Calculated properties

Crystal; Symmetry; Case; Method; Remark; Result
the reaction Ru(Me-amd)2* → Ru(CH3NC(CH3)NCH2)(Me-amd)* + H* on Ru(10-15); -; Me-amd: N,N'-dimethylacetamidinate; rev-vdW-DF2; this method puts whole depositions too far uphill; reaction energy at infinite separation of the adsorbed species -0.16 eV
gas-phase silylation reaction Ti(CH3)Cl3 + SiHCl3 → Ti(SiCl3)Cl3 + CH4; -; -; ωB97M-V//ωB97X-D3(BJ); not checked against measurements; Δ‡H at 298 K (singlet PES, referenced to separated reactants) 126.5 kJ mol⁻¹
hydrogen interstitial (H_i) in a-In-Sn-Zn-O with In:Sn:Zn = 3:1:2; -; 145-atom supercell, sample 6, E_F at the CBM, referenced to ½H2; r2SCAN; "a learned potential made the glass; not checked against measurements; includes a lasting rearrangement of the glass"; ΔE_f of OH adjacent to two trapped electrons at its lowest-energy site (q = -1) 0.78 eV
wurtzite Zn0.67Mg0.33O with Ga on 8.33% of the cation sites and compensating vacancies on 4.17% of the cation sites; -; stress-free, one quasi-random Zn26Mg16Ga4O48 cell, uniform polarization reversal through the layered hexagonal structure; PBEsol; not checked against measurements; "polarisation switching barrier 30.1 meV per formula unit; energy difference between the reversed and initial states at fixed dopant positions 13.9 meV per formula unit"
a-GaZnO (Ga:Zn = 2:1); -; "O atom (bonded to 2 Ga and 1 Zn; 2.60 Å from the defect) at an O vacancy with one H 3.6 Å away (charge -1; as H on metal; the missing O was bonded to 2 Ga and 1 Zn; the metals nearest to the vacant site are Ga at 1.5 Å, Ga at 1.6 Å, Zn at 2.1 Å, Ga at 3.2 Å and Ga at 3.2 Å)"; r2SCAN; "not checked against measurements; a learned potential made the glass; metals trap two of the electrons; includes a lasting rearrangement of the glass; without the cell's charged background, about 0.2 eV higher per unit of positive charge; with the core hole its sign may differ"; "initial-state chemical shift of the O 1s binding energy from its mean in the defect-free film 0.14 eV; ΔE_B(O 1s, initial state) with respect to the same site in the defect-free cell 0.29 eV"
the reactant complex of the gas-phase reaction Mo(cyclo[CH2CHCHCHCHCHCH])(CO)2 + Si(OH)(CH3)(OSiH3)2 → MoH(cyclo[CH2CHCHCHCHCHCH])(OSi(CH3)(OSiH3)2)(CO)2; -; "singlet; second reactant: a molecular model of a silanol beside a methyl; surface modeled: a low-k organosilicate"; ωB97M-V//ωB97X-D3(BJ); not checked against measurements; enthalpy minus the summed enthalpies of the isolated reactants, all at 298 K -127.8 kJ mol⁻¹
MFM capacitor of tetragonal (P4mm) PbZr0.5Ti0.5O3 (001) with its Co-terminated CoAl(001) top and bottom electrodes shorted; -; 16 cation planes thick, ending in (Zr,Ti)O2 below and PbO above, ordered alloy, CsCl-type CoAl strained to fit the film, abrupt single-domain model, at the top electrode; RPBE on r2SCAN+rVV10 geometries; "the same calculation in r2SCAN+rVV10 missed its lab check; sensitive to spin; a band edge may be pinned at the Fermi level; a band edge is near the Fermi level in r2SCAN+rVV10, so carriers may spill into the film; includes any change in the interface's bonding"; switching-induced shift of the electron injection barrier (P away from minus toward the electrode) 1.02 eV
bare (10-10) surface of AlN; -; ordered monolayer of the carboxylic acid C13H10O2 (R-COOH → RCOO* + H*, R = biphenyl-4-yl, H* on a surface anion), 2.59 × 10¹⁴ molecules/cm², 2 per cell; rev-vdW-DF2; -; "average number of bonds between adsorbate and surface, N_b 2 per molecule; bond length ⟨r(O_mol–Al_surf)⟩ 1.88 Å"
zinc-blende SiGe; F-43m; interstitial F next to interstitial O, an ordered alloy, charge +1, Cs symmetry, local vibrational mode: the 4th highest of 5, in a phonon gap; r2SCAN; its lab check passed, but had no case like this; "isotopic shift in harmonic frequency when the defect's ¹⁶O is replaced by ¹⁸O -0.3 cm⁻¹; ²⁸Si→³⁰Si isotope shift of the harmonic frequency for one Si atom 1.61 Å from the defect's O -4.0 cm⁻¹"
bare monoclinic HfO2(-111); -; "O atom (in C11H10Co2O5; bonded to C, and to Hf of the surface; one of 2 alike) of the adsorbed product of the step CCTBA → CO* + C11H10Co2O5* (CCTBA dissociates at its Co-C bond), coverage 0.76 per nm²"; r2SCAN on r2SCAN+rVV10 geometries; "the product may have lower forms; less sure, as electrons probably drifted into a level that the hole pulls down"; "QTAIM charge of O in the presence of the core hole, including the hole's charge -0.76 e; change in adsorbate Bader electron population from the ground state to the core-hole state (overestimates electron transfer) 0.14"
polar orthorhombic (Pca21) Hf0.5Zr0.5O2 with Sr on 3.12% of the cation sites and compensating vacancies on 1.56% of the O sites; -; (111) film at +1% biaxial strain, one quasi-random Zr16Hf15SrO63 cell, uniform polarization reversal with the polar and spacer layers swapping roles; r2SCAN+rVV10; -; "anion switching displacement relative to the cations (mean) 0.523 Å; average dynamical charge per anion along the switching path -1.96 e"
atomic F on the Si-terminated C49-TiSi2(021) surface; -; axes a < c < b, the most weakly bound atom of an adsorbed layer of 4.9 F atoms/nm² (4 per cell), with the others left on the surface, most stable site; rev-vdW-DF2; the real surface would probably be partly covered by its own adatoms; "maximum host-atom displacement induced by all F atoms in the cell 0.35 Å; lattice distortion energy of the host per cell, induced by all F atoms together 0.74 eV"
isolated Ti adatom on the bare RuAl(110) surface; -; -; transition-state theory on rev-vdW-DF2; the same calculation in r2SCAN+rVV10 missed its lab check on barriers; "Γ_hop per path in the second easiest direction at 25 °C 1.5e-09 s⁻¹; Γ_hop per path in the second easiest direction at 100 °C 3.2e-05 s⁻¹; Γ_hop per path in the second easiest direction at 250 °C 2.8 s⁻¹; Γ_hop per path in the second easiest direction at 400 °C 1500 s⁻¹"
α-cristobalite SiO2(101) surface with 4.9 single silanol groups/nm²; -; "reaction O-BH2* + H2O → O-BH(OH)* + H2 (co-reactant's ligand exchange; following O-H* + BH3 → O-BH2* + H2; the grafted B is bonded to one O of the surface), 1.63 nm² supercell"; r2SCAN+rVV10; -; "TS bond length of the new B-O bond 1.53 Å; TS bond length of the new H-O bond 1.07 Å; hydrogen-hydrogen distance at the transition state for the bond the reaction forms 1.08 Å; interatomic O-H distance at the TS for the shorter of two bonds that break 1.16 Å; interatomic O-H distance at the TS for the longer of two bonds that break 1.43 Å; saddle-point distance R(B···H) of the bond broken in the reaction 1.33 Å"
single Cd atom on Se-deficient freestanding monolayer 1T-HfSe2, with a closest pair of Se atoms removed from the top and bottom surfaces; -; relaxed adsorbed position, 46 atoms per periodic cell of the sheet; HSE06+rVV10 on r2SCAN+rVV10 geometries; the spin state depends on the k-mesh; "ε_HOMO relative to E_vac on the atom's side -4.77 eV; lowest unoccupied molecular orbital (LUMO) energy with respect to the vacuum on the atom's side of the sheet -4.43 eV"
AlP; F-43m; (111) surface, 19.0 Å slab, relaxed in the 1×1 cell, cut between atomic planes 2.37 Å apart, with Al outermost on one side and P on the other; r2SCAN; may depend on the slab's thickness; "electron work function (on the side cut with Al outermost) 4.0 eV; electron work function (on the side cut with P outermost) 5.5 eV"
Ge(100)-(2×1), with one OH and one H on each dimer, and every OH on the same side of the row; -; "band of the N-C stretch of CH3 bonded to N (mixed with the N-C stretch of CH2 bonded to C and N; the higher in wavenumber of 2 such; 3 modes per cell) at the reacting site after the step O-H* + Hf(NEtMe)4 → O-Hf(NEtMe)3* + HNEtMe, 1.3 nm² cell"; PBEsol; the product may have lower forms; average length of the stretching bonds 1.450 Å
aqueous equilibrium [Au(SO4)(H2O)]⁻ + SO4²⁻ ⇌ [Au(SO4)2]³⁻ + H2O; -; ligand, in any protonation state: sulfate; r2SCAN-D4/SMD//B3LYP-D4 with no outer waters; "the same calculation in ωB97M-V/SMD missed its lab check; the method's mean absolute error on like measurements is 10.1 log units"; log₁₀ K_bind (25 °C) 6.9
interstitial H near the interface of GeO2 on Ge(001); -; 0.3 Å into the amorphous GeO2 from interface 2, bonded to 1 O at charge +1, bonded to 1 O at charge -1; HSE06; "one site in one model; a metastable level; includes a wider rearrangement of the stack; the H stays a proton, with its electrons on the stack's own atoms; this method missed its lab check"; ΔQ (0/-1) 15.9 amu^½ Å
Se2W; -; primary W recoil, 2H, PKA with 6 Se neighbours, 150 atoms, T = 0 K, r2SCAN+rVV10 lattice, direction [1 -0.71 -0.29 -0.73], 24° from the closest bond vector, passing 1.0 Å from the Se atom 2.3 Å ahead; r2SCAN molecular dynamics; -; "greatest distance of the primary recoil atom from its original site for an initial kinetic energy of 29.7 eV 4.13 Å; greatest distance of the primary recoil atom from its original site for an initial kinetic energy of 32.6 eV 4.26 Å; greatest distance of the primary recoil atom from its original site for an initial kinetic energy of 35.7 eV 4.40 Å"
perovskite-type CaTiO3 in which sodium replaces 1 of the calcium atoms and niobium replaces 1 of the titanium atoms in 8 formula units; -; 1 SQS cell, unstressed, sp. gr. P1, a_pc ≤ b_pc ≤ c_pc, monodomain, 0 K, const. strain; PBEsol; "the same calculation in r2SCAN+rVV10 missed its lab check; the perovskite cell's tilts and polarity may come from its cation order; seems to include a switch that may be irreversible; the cell is polar, so this may be a frozen ferroelectric's response; r2SCAN+rVV10 overestimates undoped CaTiO3's permittivity"; "secant permittivity along b between ±1 MV/cm 172; polarization change ΔP along b under a field of 1 MV/cm applied in the stiffer sense 11.99 μC/cm2; stored energy density at 1 MV/cm along the b axis for the stiffer field polarity 4.67 J/cm³; induced polarization ΔP at E = 1 MV/cm in the more polarizable sense of b 18.22 μC/cm2; ESD at 1 MV/cm along b (softer bias polarity) 5.31 J/cm³"
product complex of the gas-phase protolysis Ni(Me-amd)2 + HI → Ni(Me-amd)I + HMe-amd; -; "singlet; HMe-amd: N,N'-dimethylacetamidine, Me-amd: N,N'-dimethylacetamidinate"; ωB97M-V//ωB97X-D3(BJ); not checked against measurements; enthalpy minus the summed enthalpies of the isolated reactants, all at 298 K -160.4 kJ mol⁻¹
reaction C6H6* → cyclo[CCHCHCHCHCH]* + H* on Mo/Si-terminated tetragonal MoSi2(110); -; -; RPBE//rev-vdW-DF2; -; apparent activation energy relative to the gas-phase reactant 1.52 eV
a free-standing (10-10) film of 6 cation layers cut from wurtzite (P63mc) AlN; -; 3×2 cell, bare, doped with 1 Ga for Al per 92 Å² cell, dopants in the second cation layer; r2SCAN+rVV10; not checked against measurements; "mean change on doping in the bond vectors of cation layer 1, counted from the face near the dopants 0.01 Å; mean change on doping in the bond vectors of cation layer 2, counted from the face near the dopants 0.02 Å; mean change on doping in the bond vectors of cation layer 3, counted from the face near the dopants 0.00 Å; mean change on doping in the bond vectors of cation layer 4, counted from the face near the dopants 0.00 Å; mean change on doping in the bond vectors of cation layer 5, counted from the face near the dopants 0.00 Å; mean change on doping in the bond vectors of cation layer 6, counted from the face near the dopants 0.00 Å"
SiH(CH3)(OH)2 + H2O → SiH(OH)3 + CH4 protolysis transition state in the gas phase; -; singlet PES; ωB97X-D3(BJ); -; "Si-C distance (breaking bond) 2.14 Å; Mayer bond order of the breaking Si–C bond 0.66; H-O distance (breaking bond) 1.24 Å; Mayer bond order of the breaking H–O bond 0.42; length of the forming Si–O bond 1.89 Å; Mayer bond order of the forming Si-O bond 0.71"
initially bare α-MoO3(010), after adsorbing 1.5 HBr per nm²; -; 1.29 nm² cell; r2SCAN+rVV10; the slab may be too thin; "Q_Bader (mean) of added H bound to 1 Br 0.17 e; d(H-Br), mean for added H bonded to 1 Br 1.427 Å"
AlAs (F-43m) with Te on 3.12% of the As sites (6.8×10²⁰ cm⁻³); -; periodic array of neutral dopants, at the undoped r2SCAN lattice, no spin-orbit coupling; TASK on r2SCAN geometries; the same calculation in HSE06 missed its lab check; "calculated bandgap shift of the undoped host with the same number of added electrons and a uniform compensating background -0.054 eV; m*_opt (undoped host + jellium, same electron concentration) 0.383 m₀; unscreened Drude plasma energy with the dopants replaced by jellium at the same free-electron density 1.57 eV"
hydroxylated Al2O3(0001) of the α phase, with 15.3 bridging OH groups per nm²; -; "reaction O-H* + (O)2Si(OEt)2* → (O)3Si(OEt)* + EtOH (later ligand exchange; following O-H* + Si(OEt)4 → O-Si(OEt)3* + EtOH and then O-H* + O-Si(OEt)3* → (O)2Si(OEt)2* + EtOH; the grafted Si is bonded to two O of the surface), 1.37 nm² supercell"; HSE06-D3(BJ)//r2SCAN+rVV10; not checked against measurements; "reaction energy to the separated products 1.01 eV; E_rxn to the separated products, at the best site found 0.90 eV; reaction energy to the bound products, pre-desorption 0.53 eV; ΔE_des (gaseous product) 0.49 eV"
α-CaF2; -; Na substitutional on Ca, total magnetic moment 1 μB for q = 0 and 0 μB for q = -1; HISS; such barriers missed their lab check, and real ones can be far lower; classical barrier to electron trapping by the defect in charge state 0, from configuration-coordinate curves 1.76 eV
diamond (C); -; native C interstitial neighboring a substitutional Al impurity, charge 0, spin 1/2, about C1 symmetry, nucleus: C with 4 C at 1.33 to 1.48 Å, part of the defect, 1.33 Å from the atom with the most spin; PBEsol on HSE06 geometries; -; "isotropic HFCC for ¹³C -17.3 MHz; ¹³C anisotropic hyperfine parameter b (A∥ = a + 2b) -2.84 MHz; spin density integrated over the atom's Voronoi cell 0.013 electrons"
amorphous InGaZnO4 containing an O_i defect; -; at a site where it rests at charge 0 as a peroxide ion, with O bonded to Ga at 1.86 Å, and O bonded to Zn at 2.01 Å, In at 2.15 Å; DD-PBE0; "a learned potential made the glass; not checked against measurements, and a related check on crystals missed; one site in one model; includes a lasting rearrangement of the glass"; (0/2-) thermodynamic transition level below the conduction band edge 1.52 eV
gas-phase ion-pair formation e⁻ + RhCp(vtms)(CO) → RhCp(vtms)⁻ (rearranged) + CO⁺ + e⁻; -; vtms: vinyltrimethylsilane; B2GP-PLYP-D3(BJ)//ωB97X-D3(BJ); not checked against measurements; thermodynamic threshold energy at 0 K 15.06 eV